Simulation summary

a-InGaZnO₄ (low density, 5.24 g/cc), Zn atom (bonded to 4 O at 1.88 to 1.99 Å), defect-free, melt-quenched sample 1 by LAK on r2SCAN geometries (remark: such values missed their lab check; a learned potential made the glass) -> C_Q (e²qQ/h) of ⁶⁷Zn -21.9 MHz